## NbCo2Cu (Fm-3m), (110) surface, 6.1 Å film
vdW-DF2 results
remark: doubtful: it includes the strain energy of another functional's geometry
specific surface energy: 1.95 J/m2

## tetragonal Ba₂Rh(101) surface (P4₂/mnm, #136), 7.7 Å thick
r²SCAN+SOC results
specific surface energy: 0.42 J/m2

## orthorhombic AlAu₂Ba₆(100) surface (Fmmm, #69), 8.5 Å thick
DFT (PBEsol) results
specific surface energy: 0.44 J/m2

## Sc2PtSn (P21/m), (010) surface, 8.8 Å film
PET-MAD-S 1.6 (machine-learned potential) results
specific surface energy: 1.39 J/m2